Pt6SbAsTe2 in R3m, No. 160 by r2SCAN+D4 => mass per unit volume 13.37 g/cm^3, energy above the convex hull of competing phases 56 meV per atom, density of states at the Fermi energy 0.35 per eV per atom
Mg6ZnC3 in Ia-3, No. 206 by r2SCAN => mass per unit volume 2.54 g/cm^3, energy above the convex hull of competing phases 474 meV per atom, cohesive energy 3.01 eV atom⁻¹, density of states at the Fermi energy 0.10 per eV per atom
keatite (SiO2) in P43212, No. 96 by r2SCAN => mass per unit volume 2.44 g/cm^3, energy above the convex hull of competing phases 11 meV per atom, cohesive energy 6.46 eV atom⁻¹; vs observed: SiO2 (phase not stated): density 2.65 g/cm³ (crystalline); SiO2 (α-quartz, P3121): cohesive energy 6.3861 eV per atom (0 K)
Pb3SbTe2 in P-3m1 by r2SCAN+rVV10 => mass per unit volume 8.35 g/cm^3, energy above the convex hull of competing phases 77 meV per atom, cohesive energy 3.09 eV atom⁻¹, density of states at the Fermi energy 0.77 per eV per atom
LiPdBe2 in Fm-3m, No. 225 by r2SCAN => mass per unit volume 5.12 g/cm^3, energy above the convex hull of competing phases 83 meV per atom, cohesive energy 3.59 eV atom⁻¹, density of states at the Fermi energy 0.30 per eV per atom
BeSnP2 in Pna21, No. 33 by r2SCAN => mass per unit volume 3.97 g/cm^3, energy above the convex hull of competing phases 12 meV per atom, cohesive energy 3.75 eV atom⁻¹
TiN2O2F6 in P-3m1 by r2SCAN+rVV10 => mass per unit volume 2.63 g/cm^3, energy above the convex hull of competing phases 12 meV per atom, cohesive energy 4.28 eV atom⁻¹
Zr5C3N2 in I4/mmm, No. 139 by r2SCAN => mass per unit volume 6.82 g/cm^3, energy above the convex hull of competing phases 11 meV per atom, cohesive energy 7.50 eV atom⁻¹, density of states at the Fermi energy 0.22 per eV per atom
La3Sb5Te12 in R3m, No. 160 by optB86b-vdW => mass per unit volume 6.14 g/cm^3, energy above the convex hull of competing phases 106 meV per atom
HfSnO4 in P21/c, No. 14 by r2SCAN => mass per unit volume 8.29 g/cm^3, energy above the convex hull of competing phases 29 meV per atom, cohesive energy 6.30 eV atom⁻¹
Zr2Ir2GeTe in P-4m2, No. 115 by PBEsol => mass per unit volume 10.68 g/cm^3, energy above the convex hull of competing phases 56 meV per atom
CuRhRuO4 in Imma, No. 74 by r2SCAN => mass per unit volume 7.14 g/cm^3, energy above the convex hull of competing phases 91 meV per atom, cohesive energy 4.74 eV atom⁻¹, density of states at the Fermi energy 0.49 per eV per atom
Bi4Te in P3m1, No. 156 by r2SCAN+rVV10 => mass per unit volume 9.13 g/cm^3, energy above the convex hull of competing phases 21 meV per atom, cohesive energy 2.59 eV atom⁻¹, density of states at the Fermi energy 0.059 per eV per atom
Ti2MoC2 in C2/m, No. 12 by r2SCAN => mass per unit volume 6.06 g/cm^3, energy above the convex hull of competing phases 126 meV per atom, cohesive energy 6.70 eV atom⁻¹, density of states at the Fermi energy 0.51 per eV per atom
V3SiB4 in Pmmm, No. 47 by PBEsol => mass per unit volume 5.32 g/cm^3, energy above the convex hull of competing phases 77 meV per atom, density of states at the Fermi energy 0.48 per eV per atom
Hf3Ta7C6 in R-3m, No. 166 by r2SCAN => mass per unit volume 14.22 g/cm^3, energy above the convex hull of competing phases 22 meV per atom, cohesive energy 8.32 eV atom⁻¹, density of states at the Fermi energy 0.16 per eV per atom
Tl2V3O7 in Cm, No. 8 by r2SCAN+U => mass per unit volume 4.94 g/cm^3, energy above the convex hull of competing phases 24 meV per atom
ZrTaB4 in R-3m, No. 166 by r2SCAN => mass per unit volume 8.72 g/cm^3, energy above the convex hull of competing phases 30 meV per atom, cohesive energy 7.28 eV atom⁻¹, density of states at the Fermi energy 0.09 per eV per atom
stillwellite-type LaSiBO5 in P31, No. 144 by r2SCAN => mass per unit volume 4.64 g/cm^3, energy above the convex hull of competing phases -26 meV per atom, cohesive energy 6.87 eV atom⁻¹
CsPbSb in P3m1, No. 156 by r2SCAN => mass per unit volume 5.88 g/cm^3, energy above the convex hull of competing phases 18 meV per atom, cohesive energy 2.46 eV atom⁻¹
Sr2Mg2CrH8 in R-3m, No. 166 by r2SCAN+rVV10 => mass per unit volume 2.86 g/cm^3, energy above the convex hull of competing phases 162 meV per atom, cohesive energy 2.61 eV atom⁻¹
InSb2S4I in C2/m, No. 12 by r2SCAN+rVV10 => mass per unit volume 5.00 g/cm^3, energy above the convex hull of competing phases 35 meV per atom, cohesive energy 3.21 eV atom⁻¹
BaCa2MgCd5AsP5 in Cm, No. 8 by r2SCAN => mass per unit volume 4.83 g/cm^3, energy above the convex hull of competing phases 22 meV per atom
Cs2InAsTe in Ima2, No. 46 by r2SCAN+rVV10 => mass per unit volume 4.55 g/cm^3, energy above the convex hull of competing phases 54 meV per atom, cohesive energy 2.80 eV atom⁻¹
Sr4V2O4(Se2O5)(SeO3)4 in Fdd2 by r2SCAN => mass per unit volume 4.22 g/cm^3, energy above the convex hull of competing phases 0 meV per atom, cohesive energy 4.69 eV atom⁻¹
CuMgInTe3 in Cm by r2SCAN+rVV10 => mass per unit volume 5.22 g/cm^3, energy above the convex hull of competing phases 27 meV per atom, cohesive energy 3.22 eV atom⁻¹
BeIn6As4Se4 in F-43m, No. 216 by r2SCAN+rVV10 => mass per unit volume 5.42 g/cm^3, energy above the convex hull of competing phases 16 meV per atom, cohesive energy 3.38 eV atom⁻¹
La2GaGe2 in C2/m, No. 12 by r2SCAN => mass per unit volume 6.47 g/cm^3, energy above the convex hull of competing phases 17 meV per atom, cohesive energy 4.57 eV atom⁻¹, density of states at the Fermi energy 0.25 per eV per atom
LaCuSe2 in P3m1, No. 156 by r2SCAN => mass per unit volume 5.85 g/cm^3, energy above the convex hull of competing phases 96 meV per atom, cohesive energy 4.67 eV atom⁻¹; vs observed: LaCuSe2 (monoclinic, P21/c): density 6.65 g/cm³ (X-ray)
Ti5MoGa2H2 in P4/mmm, No. 123 by r2SCAN => mass per unit volume 6.08 g/cm^3, energy above the convex hull of competing phases 66 meV per atom, cohesive energy 4.35 eV atom⁻¹, density of states at the Fermi energy 0.56 per eV per atom
Mg4Ni4GeSb3 in P-43m, No. 215 by r2SCAN+rVV10 => mass per unit volume 6.06 g/cm^3, energy above the convex hull of competing phases 55 meV per atom, cohesive energy 3.64 eV atom⁻¹, density of states at the Fermi energy 0.45 per eV per atom
NaSrCaGeN3 in C2/m by r2SCAN => mass per unit volume 4.21 g/cm^3, cohesive energy 4.02 eV atom⁻¹